Simulation summary

According to scalar-relativistic CCSD(T), an isolated pair of neutral Li and Ge atoms (lowest electronic state found, relative to the separate atoms) (remark: not checked against measurements) has an interaction potential at an internuclear distance of 1.3 Å of 7.046 eV, an interaction potential at an internuclear distance of 1.4 Å of 4.912 eV, an interaction potential at an internuclear distance of 1.5 Å of 3.101 eV, an interaction potential at an internuclear distance of 1.6 Å of 1.613 eV, an interaction potential at an internuclear distance of 1.8 Å of -0.272 eV and an interaction potential at an internuclear distance of 2 Å of -1.207 eV. At the scalar-relativistic PBE0 level, a pair of neutral P and Sb atoms in vacuum (lowest electronic state found, relative to the separated-atom limit) (remark: not checked against measurements) shows an interaction potential at an internuclear distance of 1.3 Å of 36.78 eV, an interaction potential at an internuclear distance of 1.4 Å of 23.42 eV, an interaction potential at an internuclear distance of 1.5 Å of 13.96 eV, an interaction potential at an internuclear distance of 1.6 Å of 7.367 eV, an interaction potential at an internuclear distance of 1.8 Å of -0.019 eV and an interaction potential at an internuclear distance of 2 Å of -2.850 eV. According to scalar-relativistic ωB97M-V, a pair of neutral Sr and I atoms in vacuum (lowest electronic state found, relative to the separated-atom limit) (remark: not checked against measurements) has an interaction potential at an internuclear distance of 0.8 Å of 615.2 eV, an interaction potential at an internuclear distance of 0.9 Å of 391.9 eV, an interaction potential at an internuclear distance of 1 Å of 261.8 eV, an interaction potential at an internuclear distance of 1.1 Å of 180.6 eV, an interaction potential at an internuclear distance of 1.2 Å of 126.5 eV and an interaction potential at an internuclear distance of 1.3 Å of 89.32 eV. According to scalar-relativistic ωB97M-V, an isolated pair of neutral Be and Sb atoms (lowest electronic state found, relative to the separate atoms) (remark: not checked against measurements) has an interaction potential at an internuclear distance of 0.125 Å of 9322.0 eV, an interaction potential at an internuclear distance of 0.15 Å of 6804.0 eV, an interaction potential at an internuclear distance of 0.2 Å of 4032.5 eV, an interaction potential at an internuclear distance of 0.25 Å of 2554.2 eV, an interaction potential at an internuclear distance of 0.3 Å of 1686.0 eV and an interaction potential at an internuclear distance of 0.35 Å of 1160.7 eV. At the scalar-relativistic ωB97M-V level, a pair of neutral Ge and In atoms in vacuum (lowest electronic state found, relative to the separated-atom limit) (remark: not checked against measurements) shows an interaction potential at an internuclear distance of 2.4 Å of -1.729 eV. According to scalar-relativistic MP2, a pair of neutral K and Ru atoms in vacuum (lowest electronic state found, relative to the separated-atom limit) (remark: not checked against measurements) has an interaction potential at an internuclear distance of 1.3 Å of 29.35 eV, an interaction potential at an internuclear distance of 1.4 Å of 18.47 eV, an interaction potential at an internuclear distance of 1.5 Å of 11.11 eV, an interaction potential at an internuclear distance of 1.6 Å of 6.460 eV, an interaction potential at an internuclear distance of 2 Å of 0.951 eV and an interaction potential at an internuclear distance of 2.2 Å of 0.124 eV. According to scalar-relativistic PBE0, a pair of neutral H and In atoms in vacuum (lowest electronic state found, relative to the separated-atom limit) (remark: not checked against measurements) has an interaction potential at an internuclear distance of 0.6 Å of 64.55 eV, an interaction potential at an internuclear distance of 0.7 Å of 38.84 eV, an interaction potential at an internuclear distance of 0.8 Å of 24.03 eV, an interaction potential at an internuclear distance of 0.9 Å of 14.68 eV, an interaction potential at an internuclear distance of 1 Å of 8.584 eV and an interaction potential at an internuclear distance of 1.1 Å of 4.529 eV. According to scalar-relativistic LDA, a pair of neutral Fe and Tl atoms in vacuum (lowest electronic state found, relative to the separated-atom limit) (remark: not checked against measurements) has an interaction potential at an internuclear distance of 0.8 Å of 455.4 eV and an interaction potential at an internuclear distance of 0.9 Å of 279.6 eV. According to scalar-relativistic ωB97M-V, a pair of neutral Cl and Sc atoms in vacuum (lowest electronic state found, relative to the separated-atom limit) (remark: not checked against measurements) has an interaction potential at an internuclear distance of 1.6 Å of 3.082 eV, an interaction potential at an internuclear distance of 1.8 Å of -1.931 eV and an interaction potential at an internuclear distance of 2 Å of -3.969 eV. According to scalar-relativistic Hartree-Fock, an isolated pair of neutral O and Ru atoms (lowest electronic state found, relative to the separate atoms) (remark: not checked against measurements) has an interaction potential at an internuclear distance of 1 Å of 36.51 eV, an interaction potential at an internuclear distance of 1.1 Å of 20.72 eV, an interaction potential at an internuclear distance of 1.2 Å of 11.66 eV, an interaction potential at an internuclear distance of 1.3 Å of 6.074 eV, an interaction potential at an internuclear distance of 1.4 Å of 2.395 eV and an interaction potential at an internuclear distance of 1.5 Å of 0.387 eV. According to scalar-relativistic Hartree-Fock, a pair of neutral Ir and Pb atoms in vacuum (lowest electronic state found, relative to the separated-atom limit) (remark: not checked against measurements; lacks spin-orbit coupling, which matters here) has an interaction potential at an internuclear distance of 1.2 Å of 160.4 eV, an interaction potential at an internuclear distance of 1.3 Å of 106.1 eV, an interaction potential at an internuclear distance of 1.4 Å of 70.62 eV, an interaction potential at an internuclear distance of 1.5 Å of 46.41 eV, an interaction potential at an internuclear distance of 1.6 Å of 30.45 eV and an interaction potential at an internuclear distance of 1.8 Å of 12.71 eV. At the scalar-relativistic r2SCAN level, a pair of neutral P and Tl atoms in vacuum (lowest electronic state found, relative to the separated-atom limit) (remark: not checked against measurements; lacks spin-orbit coupling, which matters here) shows an interaction potential at an internuclear distance of 1 Å of 139.9 eV, an interaction potential at an internuclear distance of 1.1 Å of 89.26 eV, an interaction potential at an internuclear distance of 1.2 Å of 57.77 eV, an interaction potential at an internuclear distance of 1.3 Å of 37.56 eV, an interaction potential at an internuclear distance of 1.4 Å of 24.24 eV and an interaction potential at an internuclear distance of 1.5 Å of 15.35 eV. According to scalar-relativistic LDA, a pair of neutral K and Ba atoms in vacuum (lowest electronic state found, relative to the separated-atom limit) (remark: not checked against measurements) has an interaction potential at an internuclear distance of 1.2 Å of 89.72 eV, an interaction potential at an internuclear distance of 1.3 Å of 63.88 eV, an interaction potential at an internuclear distance of 1.4 Å of 45.98 eV, an interaction potential at an internuclear distance of 1.5 Å of 33.02 eV, an interaction potential at an internuclear distance of 1.6 Å of 23.98 eV and an interaction potential at an internuclear distance of 1.8 Å of 12.87 eV. At the scalar-relativistic CCSD(T) level, a pair of neutral C and Na atoms in vacuum (lowest electronic state found, relative to the separated-atom limit) (remark: not checked against measurements) shows an interaction potential at an internuclear distance of 0.07 Å of 8667.6 eV, an interaction potential at an internuclear distance of 0.1 Å of 5172.9 eV, an interaction potential at an internuclear distance of 0.125 Å of 3633.1 eV, an interaction potential at an internuclear distance of 0.15 Å of 2670.8 eV, an interaction potential at an internuclear distance of 0.2 Å of 1599.2 eV and an interaction potential at an internuclear distance of 0.25 Å of 1063.2 eV. At the scalar-relativistic CCSD(T) level, an isolated pair of neutral K and Re atoms (lowest electronic state found, relative to the separate atoms) (remark: not checked against measurements; lacks spin-orbit coupling, which matters here; less sure, as one determinant describes the pair poorly) shows an interaction potential at an internuclear distance of 2.4 Å of 1.148 eV, an interaction potential at an internuclear distance of 2.6 Å of 0.655 eV and an interaction potential at an internuclear distance of 2.8 Å of 0.394 eV. According to scalar-relativistic r2SCAN, a pair of neutral H and Mn atoms in vacuum (lowest electronic state found, relative to the separated-atom limit) (remark: not checked against measurements) has an interaction potential at an internuclear distance of 1.2 Å of -0.276 eV and an interaction potential at an internuclear distance of 1.3 Å of -1.091 eV.